Simulation summary

Compound; Case; Method; Remark; Migration barrier at a hydrostatic volumetric strain of -1.5% [eV]; Migration barrier at a hydrostatic volumetric strain of +1.5% [eV]; Migration energy at -2% biaxial strain in the (001) plane for the most favorable orientation [eV]; Migration energy at +2% biaxial strain in the (001) plane for the most favorable orientation [eV]; Lowest migration barrier over all orientations with uniaxial stress along [110] giving -1% strain [eV]; Lowest migration barrier over all orientations with uniaxial stress along [110] giving +1% strain [eV]
β-SiC; V(C)-mediated N(C) diffusion, path: the lowest for long-range travel, charge +2; r2SCAN; "a rival form or path lies close; the pair may not be bound; not checked against measurements"; 4.553; 4.462; 4.112; 4.118; 4.384; 4.373